{"compound": "Ru(cyclo[C(C(CH3)2)CHCHC(CH3)CHCH])(tmm) adsorbed on Ru(0001)", "system": "tmm: trimethylenemethane", "method": "optB88-vdW//rev-vdW-DF2", "remark": "the same calculation in rev-vdW-DF2 missed its lab check", "formation energy with Ru(s), CH4(g) and H2(g) as reference states [eV]": 10.24}
{"compound": "AlH3F on the (111) surface of rhodium", "method": "RPBE//rev-vdW-DF2", "remark": "the same calculation in rev-vdW-DF2 missed its lab check", "formation energy with Al(s), HF(g) and H2(g) as reference states [eV]": -3.69}